RhAsSe in P2_13, (111) in-plane biaxial strain of +0.75%
functional: GGA-PBEsol
static dielectric constant: 26.5